DFT results

Crystal; Space group; Case; Functional; Result
CoNi; Fd-3m; (001)-oriented surface, 6.9 Å film; r²SCAN; "electronic density of states near the Fermi level (within about 0.2 eV) 1.109 states/eV per atom; degree of spin polarisation around EF -77.07 %; highest spin moment of any atom 2.015 μB"
Fe3Si (triiron silicide); Pm-3m; (111)-oriented surface, 8.3 Å film; PW91; "electronic density of states near the Fermi level (within about 0.2 eV) 0.758 states/eV per atom; degree of spin polarisation around EF -41.53 %; highest spin moment of any atom 2.247 μB"
TaAsBr; R3m; 2D form, 1 layer; PBEsol; electronic density of states near the Fermi level (within about 0.2 eV) 1.043 states/eV per atom
Ge3C; P3m1; (11-20)-oriented surface, 3.6 Å film; LDA; electronic density of states near the Fermi level (within about 0.2 eV) 0.191 states/eV per atom
W; Im-3m; (110) surface, 20.1 Å film; WC; electronic density of states near the Fermi level (within about 0.2 eV) 0.582 states/eV per atom
corundum-type Ti2O3; R-3c; (0001) surface, 4.6 Å film; PBE; electronic density of states near the Fermi level (within about 0.2 eV) 0.633 states/eV per atom
Ir3Pt; P63/mmc; -; rVV10; electronic density of states near the Fermi level (within about 0.2 eV) 1.537 states/eV per atom
2H-vanadium disulfide; -; -; LDA; "electronic density of states near the Fermi level (within about 0.2 eV) 0.712 states/eV per atom; degree of spin polarisation around EF -22.84 %; highest spin moment of any atom 0.655 μB"